First-principles data

Task: estimate the WC result for the (11-20) surface plane of rhombohedral RbS2Sc in R-3m (film 7.6 angstroms in thickness).
Answer: surface energy 0.6 J/m2

Q: What does WC give for Co_{Cu} in tetragonal AgCu2PSe4 in I-42m (1 out of 8)?
A: The net spin moment of the cell is 2.074 μB and the largest spin moment on one atom is 1.669 μB.

Task: estimate the HSE06 hybrid DFT result for the (100) surface plane of orthorhombic Nb2O8TiV in Cmmm (film 9.9 angstroms in thickness).
Answer: work function 4.5 eV

Task: estimate the r2SCAN+rVV10 result for Bi substituting for Si in MnAlSi in I4mm (1 in 16).
Answer: net spin moment of the cell 1 μB and largest spin moment on one atom 0.303 μB